Relaxed structures from a DFT study of the reaction Si-O + HCl → Si-Cl + H-O of one molecule with one Si-O bond in amorphous SiO2 of ordinary density, built by bond switching

They can include metastable forms, forms that only their symmetry keeps from distorting, and reference structures, such as a clean host or a free molecule. Many lattices were held, and may come from another functional. Learned potentials proposed many of the starting structures, and made any amorphous part.

A cell of the film with the gas or its products, at a minimum along the reaction's path (1 Cl, 1 H, 72 O and 36 Si atoms), relaxed in r2SCAN+rVV10:
110
Lattice="11.4902 0.0023 0.0494 0.0017 11.7105 0.0344 0.0495 0.0341 11.5699" pbc="T T T"
O 4.82 4.437 0.217
O 2.555 5.781 0.226
Si 4.395 2.868 0.272
O 10.402 3.792 0.323
O 0.517 7.34 0.346
Si 1.525 1.697 0.35
O 2.829 2.644 0.44
Si 5.856 7.792 0.381
O 1.891 0.195 0.855
Si 7.851 4.598 1.256
Si 1.431 6.313 1.263
O 4.843 6.907 1.287
O 7.034 8.418 1.251
Si 6.886 1.828 1.41
O 0.555 2.316 1.47
O 5.311 2.261 1.484
O 7.933 3.042 1.635
Si 5.011 5.33 1.565
Si 11.222 3.687 1.729
O 0.656 5.023 1.866
Cl 9.262 5.931 1.868
O 6.556 5.182 2.021
O 9.33 9.347 1.987
Si 1.557 11.292 2.35
O 2.138 7.144 2.465
Si 7.862 8.894 2.533
O 2.273 9.839 2.517
O 11.434 11.025 2.491
O 7.156 0.841 2.627
O 4.031 4.719 2.666
Si 10.568 9.733 2.955
O 10.374 3.335 3.071
O 0.071 8.476 3.068
Si 1.685 8.495 3.23
O 7.102 10.093 3.265
O 2.072 0.599 3.462
O 7.933 7.746 3.666
Si 7.029 11.554 3.907
Si 4.056 4.217 4.199
O 3.52 2.696 4.282
O 9.896 9.992 4.39
Si 9.787 3.692 4.528
O 8.167 3.788 4.496
O 5.589 11.629 4.63
Si 2.565 1.472 4.731
O 5.565 4.336 4.771
O 2.051 8.575 4.79
O 8.231 0.164 4.928
O 10.462 5.084 4.928
O 3.046 5.244 4.907
Si 8.206 7.45 5.217
Si 7.036 4.51 5.414
O 1.303 2.104 5.527
O 9.812 7.425 5.529
Si 9.595 11.134 5.47
O 10.929 0.301 5.581
O 7.459 6.065 5.587
O 10.205 2.711 5.743
O 3.35 0.492 5.758
O 0.874 6.425 5.944
O 4.105 9.668 5.856
Si 4.624 11.208 5.854
Si 10.773 6.21 6.009
Si 11.365 1.712 6.23
Si 2.367 5.865 6.219
O 7.63 8.621 6.197
Si 2.84 8.71 6.198
O 3.233 7.187 6.651
O 7.037 3.823 6.877
O 9.399 10.469 6.916
O 5.472 11.4 7.215
O 2.324 4.641 7.272
O 1.927 9.331 7.399
Si 8.436 9.299 7.446
O 10.369 5.877 7.546
O 4.599 3.295 7.678
O 11.466 1.66 7.856
Si 6.138 3.476 8.165
O 9.319 8.223 8.232
Si 3.122 3.625 8.252
O 2.418 2.186 8.426
O 7.412 9.995 8.455
Si 5.91 10.541 8.508
O 4.964 9.232 8.637
Si 9.57 6.705 8.681
Si 1.145 1.293 8.888
O 6.799 2.153 8.867
O 8.183 5.974 8.94
Si 1.575 9.8 8.921
O 1.343 11.394 8.871
O 6.061 4.69 9.238
O 3.159 4.463 9.643
O 1.44 6.521 9.572
O 0.354 8.934 9.593
O 3.942 7.052 9.815
O 5.826 11.522 9.781
Si 4.163 8.66 9.915
O 2.778 9.473 9.959
Si 6.215 1.32 10.137
Si 7.11 5.585 10.062
O 10.388 6.755 10.077
Si 2.826 5.937 10.194
Si 0.326 7.46 10.303
O 0.896 1.687 10.445
O 4.852 2.126 10.491
O 6.543 6.913 10.769
O 7.811 4.7 11.217
O 5.016 8.977 11.254
O 7.156 1.278 11.467
H 10.331 4.679 11.458

A cell of the film after the reaction (1 Cl, 1 H, 72 O and 36 Si atoms), relaxed in r2SCAN+rVV10:
110
Lattice="11.4902 0.0023 0.0494 0.0017 11.7105 0.0344 0.0495 0.0341 11.5699" pbc="T T T"
O 2.628 5.838 0.149
H 9.99 3.08 0.193
O 4.881 4.339 0.185
Si 1.455 1.814 0.321
Si 4.402 2.798 0.327
O 0.683 7.518 0.299
Si 5.912 7.738 0.318
O 2.818 2.652 0.494
O 10.028 3.906 0.701
O 1.683 0.27 0.756
Si 8.096 4.507 1.212
Si 1.538 6.431 1.182
O 4.968 6.806 1.233
O 6.991 8.509 1.195
O 0.457 2.506 1.389
Si 6.879 1.791 1.544
Si 5.182 5.238 1.515
O 5.296 2.214 1.574
O 7.985 2.953 1.698
O 0.681 5.171 1.748
Si 11.217 3.878 1.888
O 6.719 5.07 1.938
Cl 9.27 6.078 1.898
O 9.262 9.281 2.018
Si 1.427 11.335 2.253
O 2.279 7.218 2.396
O 2.239 9.937 2.431
O 11.326 10.989 2.427
Si 7.768 8.883 2.535
O 4.157 4.702 2.62
O 7.138 0.878 2.833
O 0.123 8.422 2.881
Si 10.558 9.634 2.898
Si 1.72 8.549 3.124
O 1.885 0.722 3.308
O 7.075 10.109 3.296
O 10.609 3.683 3.369
O 7.693 7.698 3.626
Si 4.079 4.197 4.14
Si 7.119 11.512 4.063
O 3.413 2.727 4.181
O 10.037 9.787 4.403
O 8.202 3.763 4.51
Si 2.462 1.499 4.597
O 2.015 8.658 4.699
Si 9.793 3.622 4.773
O 5.562 4.152 4.776
O 3.122 5.288 4.832
O 5.779 11.619 4.956
O 8.428 11.681 5.025
O 9.75 7.106 5.143
Si 8.13 7.307 5.115
Si 7.016 4.403 5.422
O 3.264 0.43 5.491
O 1.249 2.099 5.491
Si 9.785 10.907 5.51
O 10.082 2.27 5.583
O 7.328 5.982 5.574
O 11.148 0.033 5.673
O 0.826 6.315 5.726
O 10.304 4.713 5.838
O 4.127 9.652 5.805
Si 4.531 11.229 5.897
Si 2.343 5.873 6.104
Si 10.736 6.235 6.085
Si 2.799 8.765 6.108
Si 11.372 1.543 6.203
O 7.723 8.476 6.16
O 3.11 7.235 6.583
O 7.064 3.694 6.878
O 9.629 10.152 6.921
O 2.357 4.67 7.184
O 1.906 9.47 7.276
Si 8.317 9.348 7.387
O 4.886 11.519 7.452
O 10.482 6.696 7.61
O 4.625 3.295 7.701
O 11.44 1.649 7.83
O 7.275 10.498 7.768
Si 6.167 3.437 8.193
Si 3.131 3.663 8.193
O 2.4 2.239 8.35
Si 5.832 10.65 8.433
O 8.705 8.422 8.637
O 5.259 9.142 8.624
Si 9.484 7.022 8.833
Si 1.667 9.901 8.828
Si 1.144 1.369 8.86
O 1.414 11.489 8.901
O 6.786 2.138 8.977
O 8.397 5.858 8.969
O 6.149 4.712 9.188
O 1.4 6.555 9.544
O 0.474 9.051 9.543
O 3.123 4.48 9.59
O 3.95 7.035 9.643
O 2.96 9.545 9.73
Si 4.27 8.619 9.791
O 5.98 11.439 9.827
Si 7.24 5.526 10.044
Si 2.816 5.971 10.108
Si 6.235 1.254 10.236
O 10.352 7.097 10.186
Si 0.381 7.599 10.281
O 0.849 1.865 10.394
O 4.817 1.965 10.585
O 6.677 6.877 10.731
O 7.864 4.578 11.184
O 4.998 8.868 11.205
O 7.143 1.216 11.595

A cell of the film with the gas or its products, at a minimum along the reaction's path (1 Cl, 1 H, 72 O and 36 Si atoms), relaxed in r2SCAN+rVV10:
110
Lattice="11.7756 0.2864 0.1297 0.2856 11.2206 -0.2458 0.1298 -0.2514 12.2346" pbc="T T T"
O 3.249 4.184 0.02
Si 11.605 8.216 0.134
O 9.669 4.503 0.344
O 10.306 9.192 0.294
O 1.136 2.69 0.443
O 6.604 5.22 0.622
O 0.38 0.234 0.709
O 5.506 10.904 0.816
O 3.561 1.73 0.979
Si 2.618 3.046 0.983
Si 8.896 9.683 0.971
O 0.862 7.976 1.246
O 8.658 2.296 1.273
O 9.152 11.056 1.757
Si 4.67 0.965 1.885
O 8.346 8.623 2.046
O 5.902 1.957 2.221
Si 6.344 5.229 2.212
O 2.737 6.296 2.187
Si 0.105 0.275 2.326
Si 9.11 1.346 2.478
O 2.536 3.655 2.482
O 4.831 4.858 2.542
Si 1.403 7.132 2.502
O 6.708 6.703 2.742
O 10.68 1.611 2.784
O 11.605 10.366 2.76
O 0.254 6.035 2.853
O 7.203 4.114 3.004
Si 3.304 4.997 2.973
O 9.323 6.376 3.027
O 1.423 0.698 3.144
Si 8.086 7.444 3.105
O 4.016 0.507 3.291
Si 6.772 2.614 3.418
O 8.14 1.773 3.695
O 1.741 8.097 3.746
Si 10.704 6.681 3.816
O 10.677 8.288 4.045
Si 2.662 0.488 4.168
Si 10.966 9.861 4.165
O 9.584 10.6 4.538
O 3.166 5.141 4.563
O 7.946 7.988 4.608
O 2.887 10.272 4.665
O 5.905 2.564 4.786
Si 1.798 9.136 4.985
O 10.807 5.934 5.227
O 0.328 9.823 5.16
O 2.635 1.631 5.313
O 6.888 0.263 5.743
Si 8.647 10.873 5.837
Si 6.177 1.682 6.123
Si 3.197 5.171 6.169
Si 7.99 7.974 6.221
O 2.153 8.362 6.343
O 8.377 9.49 6.637
Si 3.263 2.079 6.741
O 1.789 5.736 6.718
O 4.283 6.253 6.686
O 6.574 7.445 6.746
O 3.416 3.692 6.771
Si 10.576 6.4 6.76
O 4.758 1.446 6.869
O 9.078 6.974 6.859
O 9.193 0.735 6.969
O 7.239 2.491 7.043
Si 1.435 7.229 7.248
O 11.599 7.578 7.218
O 10.793 5.093 7.643
Si 5.568 6.551 7.614
Si 8.473 1.853 7.89
O 2.31 1.589 7.973
O 6.072 5.044 8.005
O 9.39 3.051 8.419
O 1.982 7.449 8.734
Si 10.586 4.049 8.831
O 11.899 3.133 8.989
O 5.296 7.432 8.951
O 7.842 1.032 9.136
Si 1.522 2.167 9.274
Cl 9.792 9.363 9.319
Si 5.921 4.405 9.487
O 6.021 2.808 9.717
O 2.449 3.317 9.899
O 4.499 4.909 10.079
O 10.272 4.934 10.151
O 7.122 5.098 10.295
Si 2.154 7.354 10.326
O 1.228 1.038 10.437
Si 7.117 1.783 10.362
Si 5.142 8.018 10.452
H 10.104 9.374 10.564
O 5.7 9.531 10.616
Si 3.104 4.49 10.766
O 2.154 5.795 10.794
O 3.556 8.016 10.799
O 0.867 8.106 10.969
O 8.249 2.654 11.111
O 6.439 0.691 11.318
O 6.018 7.149 11.521
Si 9.989 5.543 11.628
Si 7.112 5.966 11.64
O 10.741 1.942 11.718
Si 6.506 10.433 11.691
O 8.652 6.478 11.757
Si 0.501 1.242 11.888
O 11.204 6.454 12.149
O 7.918 9.713 12.059
Si 9.412 2.73 12.213

A cell of the film with the gas or its products, at a minimum along the reaction's path (1 Cl, 1 H, 72 O and 36 Si atoms), relaxed in r2SCAN+rVV10:
110
Lattice="11.7756 0.2864 0.1297 0.2856 11.2206 -0.2458 0.1298 -0.2514 12.2346" pbc="T T T"
O 3.264 4.186 0.011
Si 11.611 8.206 0.141
O 1.15 2.693 0.438
O 9.666 4.502 0.351
O 10.32 9.155 0.355
O 0.394 0.237 0.708
O 6.625 5.25 0.66
O 5.522 10.906 0.811
O 3.573 1.729 0.964
Si 2.632 3.047 0.975
Si 8.905 9.668 0.959
O 0.88 7.957 1.248
O 8.657 2.29 1.265
O 9.154 11.047 1.747
Si 4.68 0.968 1.875
O 8.315 8.633 2.049
O 5.909 1.964 2.21
Si 6.361 5.237 2.249
O 2.752 6.289 2.201
Si 0.114 0.282 2.323
Si 9.112 1.335 2.466
O 2.556 3.648 2.478
Si 1.417 7.126 2.51
O 4.848 4.855 2.567
O 10.68 1.609 2.776
O 6.713 6.703 2.812
O 11.625 10.372 2.763
O 0.268 6.029 2.875
O 7.221 4.109 3.021
Si 3.317 4.989 2.983
O 9.33 6.395 3.033
O 1.429 0.715 3.143
Si 8.093 7.464 3.125
O 4.023 0.514 3.281
Si 6.781 2.607 3.413
O 8.143 1.757 3.688
Si 10.713 6.687 3.822
O 1.755 8.098 3.751
O 10.697 8.294 4.045
Si 2.671 0.499 4.161
Si 10.986 9.864 4.163
O 9.596 10.594 4.536
O 3.167 5.129 4.573
O 7.987 8.019 4.633
O 2.895 10.283 4.658
O 5.907 2.547 4.778
Si 1.813 9.142 4.984
O 10.793 5.948 5.24
O 0.341 9.826 5.165
O 2.648 1.641 5.307
O 6.894 0.25 5.744
Si 8.662 10.885 5.826
Si 6.179 1.673 6.117
Si 3.217 5.17 6.179
Si 8.016 7.989 6.243
O 2.175 8.371 6.344
Si 3.271 2.078 6.741
O 1.818 5.747 6.738
O 4.318 6.245 6.682
O 8.416 9.512 6.678
O 3.434 3.69 6.783
Si 10.595 6.412 6.776
O 6.597 7.465 6.762
O 4.763 1.436 6.867
O 9.103 7.005 6.905
O 9.206 0.748 6.957
O 7.241 2.489 7.03
O 11.624 7.587 7.223
Si 1.46 7.243 7.256
Si 5.591 6.555 7.622
O 10.814 5.105 7.656
Si 8.48 1.865 7.879
O 2.314 1.586 7.968
O 6.113 5.055 8.017
O 9.389 3.067 8.403
H 9.482 9.764 8.437
O 2.003 7.473 8.741
Si 10.594 4.051 8.834
O 11.9 3.123 8.987
O 5.307 7.432 8.957
O 7.859 1.026 9.12
Si 1.525 2.16 9.272
Cl 10.31 9.721 9.422
Si 5.939 4.403 9.492
O 6.044 2.804 9.705
O 2.451 3.314 9.894
O 4.507 4.899 10.061
O 10.274 4.925 10.157
O 7.126 5.086 10.327
Si 2.165 7.358 10.335
O 1.239 1.035 10.435
Si 7.136 1.776 10.354
Si 5.151 8.019 10.459
O 5.712 9.532 10.61
Si 3.113 4.486 10.756
O 2.167 5.793 10.78
O 3.569 8.013 10.812
O 0.881 8.103 10.982
O 8.268 2.648 11.099
O 6.458 0.685 11.307
O 6.03 7.152 11.528
Si 10.001 5.54 11.634
O 10.756 1.951 11.72
Si 7.126 5.973 11.66
Si 6.524 10.428 11.688
O 8.667 6.481 11.758
Si 0.513 1.242 11.886
O 7.929 9.698 12.044
O 11.228 6.435 12.146
Si 9.421 2.728 12.212

A cell of the film after the reaction (1 Cl, 1 H, 72 O and 36 Si atoms), relaxed in r2SCAN+rVV10:
110
Lattice="11.7756 0.2864 0.1297 0.2856 11.2206 -0.2458 0.1298 -0.2514 12.2346" pbc="T T T"
O 3.194 4.227 -0.032
O 9.752 4.445 0.348
O 1.112 2.676 0.389
O 6.467 5.234 0.608
O 0.359 0.232 0.681
O 10.362 9.291 0.718
O 5.463 10.924 0.731
O 3.558 1.79 0.946
Si 2.58 3.084 0.934
Si 8.744 9.744 1.042
O 0.708 7.982 1.072
O 8.647 2.256 1.227
H 10.909 9.638 1.515
Si 4.653 0.982 1.828
O 9.012 11.077 1.881
O 8.162 8.627 2.015
O 2.647 6.314 2.076
O 5.91 1.928 2.205
Si 6.238 5.244 2.202
Si 0.09 0.309 2.291
Si 1.296 7.169 2.305
O 2.45 3.686 2.432
Si 9.07 1.385 2.495
O 4.733 4.877 2.562
O 11.529 10.379 2.688
O 10.652 1.617 2.769
O 0.191 6.056 2.776
O 6.627 6.697 2.771
Si 3.187 5.047 2.929
O 7.122 4.132 2.968
O 9.263 6.404 3.007
O 1.395 0.667 3.134
Si 8.007 7.443 3.099
O 3.995 0.499 3.22
Si 6.731 2.635 3.409
O 1.666 8.161 3.543
O 8.14 1.873 3.711
Si 10.667 6.699 3.767
O 10.637 8.315 3.981
Si 2.666 0.453 4.124
Si 10.948 9.868 4.153
O 3.027 5.214 4.521
O 9.583 10.615 4.542
O 7.941 8.04 4.583
O 2.918 10.223 4.587
O 5.865 2.562 4.773
Si 1.805 9.094 4.848
O 0.361 9.842 5.077
O 10.8 5.982 5.195
O 2.634 1.584 5.271
O 6.881 0.267 5.709
Si 8.631 10.876 5.834
Si 6.16 1.679 6.105
Si 3.162 5.168 6.127
Si 7.986 7.989 6.196
O 2.156 8.263 6.169
O 4.289 6.214 6.638
O 8.35 9.503 6.643
Si 3.252 2.062 6.693
O 3.409 3.671 6.669
Si 10.582 6.433 6.74
O 6.568 7.412 6.652
O 1.788 5.704 6.781
O 9.084 7.006 6.836
O 9.189 0.738 6.949
O 4.744 1.43 6.852
O 7.226 2.481 7.023
Si 1.453 7.236 7.205
O 11.616 7.605 7.191
Si 5.585 6.524 7.548
O 10.788 5.126 7.627
O 2.286 1.587 7.917
Si 8.475 1.861 7.863
O 6.104 5.03 7.962
O 9.396 3.064 8.357
O 2.066 7.563 8.646
Si 10.579 4.065 8.802
O 5.384 7.42 8.886
O 11.902 3.158 8.964
O 7.876 1.039 9.126
Si 1.52 2.172 9.228
Si 5.949 4.417 9.453
O 6.048 2.821 9.664
O 2.482 3.3 9.842
O 4.527 4.909 10.046
O 10.22 4.888 10.142
Si 2.261 7.397 10.24
Si 7.135 1.811 10.331
O 7.137 5.108 10.282
Cl 10.279 8.407 10.298
O 1.227 1.034 10.385
Si 5.245 8.026 10.377
O 5.772 9.556 10.513
O 2.178 5.817 10.63
Si 3.108 4.504 10.692
O 3.678 7.995 10.731
O 1.101 8.206 10.974
O 8.253 2.686 11.091
O 6.429 0.74 11.287
O 6.116 7.203 11.477
Si 10.01 5.5 11.629
Si 7.113 5.946 11.648
Si 6.495 10.474 11.625
O 10.723 1.881 11.659
Si 0.491 1.224 11.83
O 8.651 6.37 11.886
Si 11.627 7.987 12.022
O 7.922 9.789 12.031
O 11.244 6.401 12.114
Si 9.428 2.705 12.184

A cell of the film after the gas was taken out (72 O and 36 Si atoms), relaxed in r2SCAN+rVV10:
108
Lattice="11.7756 0.2864 0.1297 0.2856 11.2206 -0.2458 0.1298 -0.2514 12.2346" pbc="T T T"
O 3.262 4.182 0.015
Si 11.601 8.221 0.112
O 9.669 4.505 0.35
O 10.31 9.179 0.308
O 1.143 2.696 0.433
O 6.608 5.223 0.635
O 0.387 0.241 0.709
O 5.516 10.904 0.82
Si 8.901 9.677 0.946
O 3.561 1.726 0.977
Si 2.624 3.047 0.978
O 0.874 7.975 1.216
O 8.648 2.301 1.274
O 9.141 11.054 1.737
Si 4.669 0.964 1.886
O 8.332 8.628 2.032
O 5.893 1.963 2.229
Si 6.348 5.232 2.226
O 2.738 6.302 2.185
Si 0.101 0.281 2.323
Si 9.101 1.339 2.47
O 2.541 3.659 2.476
Si 1.404 7.143 2.483
O 4.833 4.867 2.554
O 10.67 1.611 2.776
O 0.254 6.049 2.85
O 6.713 6.705 2.759
O 11.599 10.372 2.755
O 7.202 4.112 3.016
Si 3.302 5.004 2.973
O 9.325 6.386 3.037
O 1.415 0.704 3.148
Si 8.089 7.458 3.106
O 4.01 0.501 3.288
Si 6.771 2.611 3.425
O 8.134 1.761 3.692
O 1.737 8.117 3.725
Si 10.708 6.696 3.818
O 10.675 8.301 4.041
Si 2.657 0.491 4.167
Si 10.959 9.872 4.16
O 9.574 10.601 4.539
O 3.157 5.146 4.563
O 7.956 8.004 4.611
O 2.88 10.279 4.672
O 5.911 2.56 4.798
Si 1.788 9.142 4.975
O 10.825 5.969 5.239
O 0.321 9.834 5.155
O 2.637 1.638 5.307
O 6.884 0.255 5.756
Si 8.645 10.866 5.845
Si 6.175 1.676 6.133
Si 3.187 5.173 6.17
Si 7.989 7.978 6.224
O 2.129 8.356 6.329
Si 3.258 2.08 6.739
O 1.775 5.737 6.713
O 4.274 6.25 6.697
O 6.569 7.444 6.738
O 8.381 9.489 6.659
O 3.406 3.693 6.772
Si 10.574 6.407 6.775
O 4.752 1.447 6.874
O 9.073 6.977 6.872
O 9.198 0.727 6.974
O 7.236 2.475 7.064
Si 1.432 7.228 7.254
O 11.588 7.578 7.283
O 10.78 5.085 7.638
Si 5.567 6.551 7.614
Si 8.478 1.84 7.9
O 2.302 1.585 7.967
O 6.084 5.046 8.002
O 9.393 3.04 8.426
O 2.019 7.449 8.724
Si 10.583 4.046 8.833
O 11.903 3.14 8.992
O 5.303 7.431 8.954
O 7.869 1.009 9.155
Si 1.521 2.163 9.273
Si 5.931 4.399 9.481
O 6.041 2.801 9.7
O 2.459 3.304 9.899
O 4.506 4.897 10.068
O 10.264 4.931 10.151
O 7.123 5.092 10.302
Si 2.16 7.346 10.32
O 1.221 1.035 10.432
Si 7.125 1.777 10.365
Si 5.142 8.014 10.456
O 5.695 9.53 10.617
Si 3.112 4.481 10.759
O 2.159 5.785 10.779
O 3.558 8.006 10.807
O 0.861 8.095 10.938
O 8.25 2.656 11.113
O 6.433 0.692 11.317
O 6.02 7.145 11.523
Si 9.991 5.542 11.63
Si 7.113 5.962 11.647
O 10.742 1.948 11.722
Si 6.508 10.431 11.69
O 8.653 6.475 11.755
Si 0.502 1.245 11.887
O 7.924 9.707 12.028
O 11.212 6.449 12.134
Si 9.411 2.733 12.218

A cell of the film with the gas or its products, at a minimum along the reaction's path (1 Cl, 1 H, 72 O and 36 Si atoms), relaxed in r2SCAN+rVV10:
110
Lattice="11.6134 0.1651 0.2211 0.1657 11.8812 -0.0289 0.2211 -0.0281 11.6669" pbc="T T T"
O 0.72 7.987 0.496
O 10.933 5.857 0.706
Si 1.127 9.519 0.778
Si 5.928 11.385 0.756
Si 11.362 2.614 0.969
Si 9.682 4.963 1.137
O 4.432 2.629 1.16
O 11.188 1.053 1.288
O 1.192 2.947 1.319
O 4.684 10.509 1.26
O 6.57 4.772 1.528
O 10.237 3.539 1.689
O 2.371 9.504 1.764
O 11.525 10.384 1.787
O 9.277 11.551 2.112
O 6.637 11.961 2.082
Si 10.868 11.766 2.25
O 8.857 5.757 2.288
Si 3.827 9.703 2.367
O 4.476 8.232 2.582
Si 4.209 2.465 2.752
Si 1.482 3.514 2.819
Si 7.364 5.387 2.815
O 1.033 5.063 2.878
Si 7.833 0.179 2.96
O 3.612 1.011 3.143
O 8.014 1.761 3.239
O 3.065 3.533 3.159
O 6.565 6.675 3.307
O 5.53 2.67 3.647
O 11.257 7.399 3.652
Si 5.497 7.786 3.75
O 11.101 0.316 3.787
O 3.668 10.46 3.81
O 0.674 2.555 3.866
O 7.509 4.274 3.979
Si 0.78 6.198 3.992
O 8.865 8.71 4.001
Si 7.07 2.736 4.123
O 6.294 9.142 4.097
O 7.876 11.174 4.295
Si 3.267 0.076 4.425
O 2.105 7.005 4.44
Si 0.335 1.116 4.555
Si 9.963 7.7 4.592
Si 7.7 9.61 4.704
O 1.735 0.359 4.902
O 9.345 6.242 5.05
O 4.676 7.241 5.017
O 0.2 5.415 5.297
O 7.306 2.178 5.61
Si 3.204 7.062 5.634
O 4.233 0.399 5.695
O 10.528 8.402 5.946
O 11.017 1.509 6.091
Si 10.301 5.413 6.098
O 9.968 3.879 6.335
O 7.633 9.35 6.315
O 3.149 5.642 6.418
O 2.942 8.338 6.626
Si 7.507 1.376 6.996
Si 10.265 2.506 7.136
H 5.872 3.732 7.093
O 5.499 4.623 7.055
O 8.039 11.691 7.11
Si 4.783 0.339 7.224
Si 10.722 7.785 7.422
O 5.606 10.752 7.405
O 3.467 3.127 7.546
Si 3.929 4.683 7.46
O 10.233 6.237 7.492
Si 7.188 10.362 7.508
O 5.969 1.451 7.567
O 0.667 7.67 7.563
O 8.8 2.056 7.689
Si 1.999 8.481 7.937
O 3.637 0.676 8.318
Cl 5.852 7.239 8.307
O 11.211 2.664 8.43
O 9.863 8.665 8.448
O 1.624 9.988 8.424
Si 3.382 2.19 8.877
O 3.533 5.23 8.933
O 7.442 9.875 9.024
O 2.681 7.762 9.203
O 0.388 0.293 9.495
Si 0.391 1.908 9.481
O 1.92 2.364 9.476
Si 0.882 10.627 9.735
Si 3.03 6.371 9.941
Si 10.257 8.723 10.012
O 4.394 2.566 10.088
Si 5.79 6.905 10.321
O 11.146 7.419 10.332
O 11.067 10.087 10.253
Si 7.482 9.366 10.562
O 6.67 5.612 10.658
O 1.735 5.88 10.766
O 4.296 6.692 10.9
O 6.371 8.261 10.944
O 8.92 8.712 10.886
O 11.394 2.731 11.043
O 1.734 10.325 11.09
O 6.693 3.034 11.22
Si 0.443 6.685 11.319
O 5.513 0.629 11.428
Si 5.293 2.222 11.385
O 8.869 4.599 11.59
O 7.265 10.553 11.602
Si 7.253 4.486 11.652

A cell of the film after the reaction (1 Cl, 1 H, 72 O and 36 Si atoms), relaxed in r2SCAN+rVV10:
110
Lattice="11.6134 0.1651 0.2211 0.1657 11.8812 -0.0289 0.2211 -0.0281 11.6669" pbc="T T T"
O 0.736 7.955 0.499
O 10.932 5.835 0.676
Si 1.124 9.495 0.773
Si 5.904 11.369 0.773
Si 11.364 2.594 0.943
Si 9.68 4.945 1.116
O 4.412 2.623 1.171
O 11.183 1.033 1.257
O 1.185 2.928 1.311
O 4.66 10.49 1.271
O 6.563 4.789 1.513
O 10.23 3.515 1.655
O 11.496 10.363 1.739
O 2.344 9.494 1.791
O 9.261 11.558 2.099
O 6.614 11.937 2.101
Si 10.856 11.749 2.22
O 8.864 5.73 2.281
Si 3.804 9.693 2.386
O 4.462 8.224 2.606
Si 4.185 2.459 2.763
Si 1.457 3.498 2.813
Si 7.365 5.379 2.805
O 1 5.047 2.866
Si 7.821 0.182 2.959
O 3.596 1.003 3.156
O 7.982 1.77 3.216
O 3.036 3.524 3.166
O 6.583 6.682 3.298
O 5.503 2.681 3.653
O 11.261 7.402 3.655
O 11.108 0.285 3.756
Si 5.506 7.78 3.753
O 3.647 10.451 3.826
O 0.641 2.54 3.855
O 7.484 4.274 3.981
Si 0.78 6.189 3.979
O 8.859 8.705 4.006
Si 7.044 2.73 4.129
O 6.291 9.137 4.116
O 7.884 11.173 4.295
Si 3.247 0.069 4.439
O 2.126 6.972 4.411
Si 0.309 1.097 4.541
Si 9.963 7.698 4.593
Si 7.702 9.614 4.713
O 1.713 0.357 4.909
O 9.35 6.236 5.049
O 4.703 7.197 5.022
O 0.21 5.421 5.298
O 7.293 2.133 5.59
Si 3.212 7.03 5.616
O 4.213 0.378 5.709
O 10.519 8.401 5.947
O 10.968 1.484 6.061
Si 10.313 5.406 6.095
O 9.979 3.873 6.324
O 7.638 9.359 6.325
O 3.162 5.615 6.408
O 2.945 8.312 6.598
H 6.048 5.39 6.851
Si 7.47 1.394 7.007
O 5.557 4.585 7.049
Si 10.239 2.487 7.12
O 8.029 11.706 7.124
Si 4.77 0.322 7.236
Si 3.99 4.682 7.445
Si 10.717 7.783 7.422
O 5.594 10.731 7.415
O 3.563 3.126 7.528
O 10.237 6.232 7.49
Si 7.186 10.375 7.518
O 5.946 1.42 7.589
O 0.662 7.686 7.556
O 8.771 2.08 7.684
Si 2.012 8.472 7.915
O 3.617 0.669 8.324
Cl 5.852 7.299 8.309
O 11.2 2.619 8.405
O 1.676 9.986 8.405
O 9.848 8.65 8.451
Si 3.407 2.2 8.858
O 3.589 5.229 8.923
O 7.444 9.877 9.034
O 2.692 7.741 9.173
Si 0.421 1.909 9.449
O 1.925 2.434 9.396
O 0.479 0.295 9.497
Si 0.934 10.621 9.718
Si 3.043 6.359 9.921
Si 10.278 8.739 10.004
O 4.38 2.553 10.106
O 11.104 10.099 10.202
Si 5.799 6.892 10.331
O 11.158 7.429 10.327
O 6.647 5.571 10.622
Si 7.5 9.369 10.572
O 1.742 5.865 10.737
O 4.298 6.709 10.893
O 8.956 8.76 10.903
O 11.42 2.72 11.015
O 6.425 8.224 10.951
O 1.76 10.282 11.081
O 6.684 3.008 11.243
Si 0.452 6.668 11.303
O 5.489 0.613 11.448
Si 5.276 2.207 11.4
Si 7.242 4.468 11.643
O 8.856 4.594 11.573
O 7.24 10.539 11.617
